DFT results

With r²SCAN, we obtain for the (13-3) facet of magnesium zinc sulfide Mg2ZnS3 (Cc) an E_surf of 0.63 J/m^2.
Calculations on the GeSc2Te4(40-1) surface (C2/m) with r²SCAN+rVV10 yield an E_surf of 0.37 J/m^2.
With r²SCAN, we obtain for the (301) surface of CaGeN2 (I-42d) an E_surf of 1.65 J/m^2.
Calculations on the BrCaS2Sb(101) surface (Pnma) with r²SCAN+rVV10 yield an E_surf of 0.29 J/m^2.
Calculations on the Al3BC(10-10) surface (P63cm) with r²SCAN yield an E_surf of 1.97 J/m^2.
Calculations on the (112) facet of dysprosium tantalum nitride DyTaN2 (Pnma) with r²SCAN yield an E_surf of 1.74 J/m^2.
Calculations on the (03-32) surface of MgTa2O6 (P321) with r²SCAN yield an E_surf of 1.44 J/m^2.
With r²SCAN, we obtain for the C2GeHfTa2(0001) surface (P63/mmc) an E_surf of 2.13 J/m^2.
Calculations on the (112) facet of barium strontium ruthenium oxide Ba3SrRu2O9 (C2/c) with r²SCAN yield an E_surf of 1.01 J/m^2.
With r²SCAN, we obtain for the c-boron phosphide(211) surface (remark: may be polar) an E_surf of 2.45 J/m^2.
Calculations on the (0001) surface of BiTe (P-3m1) with r²SCAN+rVV10 yield an E_surf of 0.16 J/m^2.
With r²SCAN+rVV10, we obtain for the (110) facet of scandium telluride Sc5Te4 (I4/m) an E_surf of 0.54 J/m^2.
Calculations on the (100) facet of Zr4TaAl3 intermetallic (I4/mcm) with r²SCAN yield an E_surf of 2.06 J/m^2.
Calculations on the AsCuGa2Te2(001) surface (I-4m2) with r²SCAN yield an E_surf of 0.40 J/m^2.
Calculations on the (11-20) surface of ScCd3 (P63/mmc) with r²SCAN (remark: perhaps lowered by a distortion) yield an E_surf of 0.92 J/m^2.
With r²SCAN, we obtain for the (010) facet of magnesium nickel tantalum oxide Mg7NiTa16O48 (Fmmm) an E_surf of 1.26 J/m^2.
Calculations on the (113) surface of CsI5 (Cmcm) with r²SCAN+rVV10 (remark: perhaps lowered by a distortion) yield an E_surf of 0.18 J/m^2.
With r²SCAN, we obtain for the (20-21) facet of HoMgIn intermetallic (P-62m) an E_surf of 1.16 J/m^2.
Calculations on the (032) facet of lithium mercury tin selenide Li2HgSnSe4 (Pc) with r²SCAN+rVV10 yield an E_surf of 0.39 J/m^2.
Calculations on the (11-20) facet of titanium(II) sulfide (TiS) (P-6m2) with r²SCAN yield an E_surf of 1.78 J/m^2.
With r²SCAN, we obtain for the (10-10) surface of Ca2PbN (P63/mmc) an E_surf of 0.62 J/m^2.
With r²SCAN+rVV10, we obtain for the alpha-niobium subcarbide(201) surface (Pnma) an E_surf of 3.19 J/m^2.
With r²SCAN, we obtain for the stannite-type CFTSe(111) surface (remark: may be polar) an E_surf of 0.41 J/m^2.
Calculations on the (211) surface of Mo3Al2C (P4132) with DFT-LDA yield an E_surf of 2.57 J/m^2.
With r²SCAN+rVV10, we obtain for the (001) facet of thallium tetracyanoborate (TlBC4N4) (I41/a) an E_surf of 0.21 J/m^2.
With r²SCAN, we obtain for the (110) surface of CuAu7 (Fm-3m) an E_surf of 1.04 J/m^2.
Calculations on the (041) facet of copper germanide Cu5Ge2 (Cmcm) with r²SCAN yield an E_surf of 1.02 J/m^2.
With r²SCAN, we obtain for the (20-21) facet of Mn3Ir intermetallic (P63/mmc) an E_surf of 1.95 J/m^2.
Calculations on the (010) surface of BaIn (Cmcm) with r²SCAN yield an E_surf of 0.38 J/m^2.
Calculations on the (210) facet of tantalum gallium nitride Ta3Ga2N (P4132) with r²SCAN+rVV10 yield an E_surf of 2.41 J/m^2.
Calculations on the (211) surface of Hf5Zr5Ga6 (Amm2) with r²SCAN yield an E_surf of 1.89 J/m^2.
Calculations on the (11-21) facet of MgAu2Ga intermetallic (P63/mmc) with r²SCAN yield an E_surf of 1.03 J/m^2.